DFT results

Zn2GaMg (space group Pmma), +2% uniaxial strain along [001]
functional: MACE-MPA-0 (machine-learned potential)
strain energy per atom: 0.988 meV atom⁻¹
axial stress under uniaxial loading (tensile positive): 0.923 GPa

VRuCoNi (space group Pmmm)
functional: PBEsol+DMFT
computed energy band gap: 0.00 eV

Al6InZnCo8 (space group Fmmm)
functional: DFT (r2SCAN)
remark: doubtful: it includes the strain energy of another functional's geometry
E_f: -0.36 eV/atom

SiN2 (space group Pa-3)
functional: DFT (r2SCAN)
effective mass of electrons: 0.64 m0

Zn4Lu3Si2 (space group P-62m)
functional: hybrid DFT (HSE06)
computed energy band gap: 0.00 eV

VAg2PO6 (space group C2/m)
functional: GLLB-SC
remark: doubtful
effective mass of electrons: 4.56 m0

ZnMgSrSi2 (space group I-4m2)
functional: DFT (r2SCAN)
volume: 20.6 Å^3/atom

Ir5Al (space group P4/mmm), on the lattice of Au5Al
functional: PBEsol+SOC
DOS within ~0.2 eV of EF: 1.320 states/eV per atom

K2NiF4-type potassium tetrafluoromanganate(II)
functional: PBEsol+DMFT
largest long-lived d-shell local moment in the paramagnetic state: 4.909 μB
maximum instantaneous local moment of a d shell: 4.918 μB

ruthenium tetroxide (space group I-42m)
functional: rev-vdW-DF2
modulus of rigidity (Hill average): 8.53 GPa
E_VRH: 20.75 GPa
C11: 23.16 GPa
C12: 1.28 GPa
C13: 9.67 GPa

Pt3Ti2 (space group Cmcm), under uniaxial strain of +2.4% in the [001] direction
functional: PET-MAD-S 1.6 (machine-learned potential)
strain energy per atom: 6.252 meV atom⁻¹
axial stress under uniaxial loading (tensile positive): 5.314 GPa

Ba2CuInO3S (space group P4/nmm), +3% shear strain between [110] and [001]
functional: DFT-PBEsol
remark: doubtful: the cells may differ in a second way, such as a distortion that only some of them made, so their differences needn't come from the stated change
computed energy band gap: 0.54 eV

double perovskite Sr2AlTaO6 (space group Fm-3m), -1% uniaxial strain along [110]
functional: DFT (LDA)
computed smallest direct gap: 3.418 eV

FeLuSr2O6 (space group Fm-3m)
functional: r2SCAN+SOC
largest on-site spin moment: 2.567 μB
maximum absolute m_orb over all atomic sites: 0.009 μB

SnPt2Sc (space group Cmcm)
functional: DFT-PBEsol
modulus of rigidity (Hill average): 46.45 GPa
E_VRH: 125.8 GPa
VRH Poisson's ratio: 0.354
vL (polycrystal): 4.034 km/s
S-wave velocity of the polycrystalline material: 1.918 km/s
Debye temperature derived from elastic moduli: 244.2 K

Sn3GeO8 (space group Immm), -2.4% biaxial strain in the (001) plane
functional: DFT-PBEsol
remark: doubtful: two programs disagree under PBEsol
strain energy per atom: 25.60 meV atom⁻¹

NiPt2Zr3Ge3 (space group P3m1)
functional: r2SCAN+SOC
effective mass of electrons: 1.18 m0

alpha-tungsten hexachloride, shear strain of +4.5% between the [1-100] and [11-20] directions
functional: N12-SX
computed energy band gap: 2.85 eV

Zr2MoC2 (space group P4/mbm)
functional: SG4
E_f: -0.42 eV/atom

CrY2TeO8 (space group Cmmm)
functional: DFT-PBEsol
magnetic moment per atom: 0.17 μB per atom

Zn3Mg3S5Se (space group P1), under uniaxial strain of +2.4% in the [100] direction
functional: DFT (r2SCAN)
effective mass of electrons: 0.23 m0

MoZr2Mg (space group P4/mmm)
functional: DFT-PBEsol
remark: without LO-TO splitting
highest Γ-point phonon frequency: 256 cm^-1

SnPu (space group Fm-3m)
functional: PBEsol+SOC
remark: not the ground state
magnetic moment per atom: 2.33 μB per atom

RuTa2 (space group C2/m), +2.4% [100] uniaxial strain, lateral dimensions fixed
functional: DFT-PBEsol
DOS within ~0.2 eV of EF: 0.700 states/eV per atom
strain energy per atom: 8.675 meV atom⁻¹
axial stress under uniaxial loading (tensile positive): 6.933 GPa